First-principles data

pristine W(110), reaction Hf(NMe2)4 → C8H23HfN4* + H* (by C-H scission; Hf(NMe2)4 = tetrakis(dimethylamido)hafnium) at a full inhibitor layer of butanoic acid (bound by nPrCOOH → C4H7O* + O* + ½ H2; 4.0 per nm²), 1.48 nm² cell by rev-vdW-DF2//r²SCAN+rVV10 (remark: not checked against measurements; an unconfirmed saddle) => ETS − E(separated reactants) 0.10 eV, activation barrier from the adsorbed state 0.87 eV, ETS(inhibited) − ETS(uninhibited), each at its best site 3.13 eV
amorphous Al2O3 surface with an OH density of 7.2 nm⁻², reaction O-H* + HfCl4 → O-HfCl3* + HCl at a full inhibitor layer of butylphosphonic acid (bound by BuPO3H2 + OH* → PC4H10O3* + H2O; 5.4 per nm²), less one molecule per cell,, 1.11 nm² cell by HSE06-D3(BJ)//r²SCAN+rVV10 (remark: not checked against measurements; from a constrained structure, not a true saddle; one patch of a glass that a learned potential made; the products lie above the transition state; the reference layer relaxed to a lower form; the slab has a lower form; the top may be a constrained point on the way into the layer) => ETS − E(separated reactants) -0.39 eV, ETS(inhibited) − ETS(uninhibited), each at its best site 1.49 eV
amorphous SiO2 surface with an OH density of 4.1 nm⁻², reaction O-H* + GeH4 → O-GeH3* + H2, 1.45 nm² cell by optB88-vdW//r²SCAN+rVV10 (remark: r2SCAN+rVV10 missed its lab check on barriers; one patch of a glass that a learned potential made; the slab has a lower form) => ETS − E(separated reactants) 1.19 eV
pristine Ru(0001), reaction [C5H14NSi]* + RuCpEt(CO)2 → Et* + [C5H14NSi]Ru(C5H5)(CO)2* (RuCpEt(CO)2 = dicarbonyl(cyclopentadienyl)(ethyl)ruthenium) at a full inhibitor layer of (dimethylamino)trimethylsilane (bound by SiMe3(NMe2) → SiC5H14N* + ½ H2; 1.9 per nm²), 1.57 nm² cell by rev-vdW-DF2//r²SCAN+rVV10 (remark: not checked against measurements; from a constrained structure, not a true saddle) => ETS − E(separated reactants) 2.96 eV, activation barrier from the adsorbed state 3.43 eV
amorphous Si3N4 film surface with NH2 and NH site densities of 4.3 and 4.3 nm⁻², respectively, reaction [C6H5S]* + HfCp(NMe2)3 → NMe2* + [C6H5S]Hf(C5H5)(NMe2)2 (HfCp(NMe2)3 = (cyclopentadienyl)tris(dimethylamido)hafnium) at a full inhibitor layer of benzenethiol (bound by PhSH + NH2* → C6H5S* + NH3; 3.4 per nm²), less one molecule per cell,, 1.16 nm² cell by HSE06-D3(BJ)//r²SCAN+rVV10 (remark: not checked against measurements; from a constrained structure, not a true saddle; its edge-sharing tetrahedra may be unusually reactive; one patch of a glass that a learned potential made; the slab has a lower form) => ETS − E(separated reactants) 3.18 eV, activation barrier from the adsorbed state 4.09 eV
amorphous HfO2 surface with an OH density of 6.7 nm⁻², reaction [C6H5S]* + HfCp(NMe2)3 → NMe2* + [C6H5S]Hf(C5H5)(NMe2)2 (HfCp(NMe2)3 = (cyclopentadienyl)tris(dimethylamido)hafnium) at a full inhibitor layer of benzenethiol (bound by PhSH + OH* → C6H5S* + H2O; 4.2 per nm²), 1.19 nm² cell by optB88-vdW//r²SCAN+rVV10 (remark: not checked against measurements; a higher saddle may lie on the way; from a constrained structure, not a true saddle; one patch of a glass that a learned potential made) => ETS − E(separated reactants) 2.49 eV, activation barrier from the adsorbed state 3.54 eV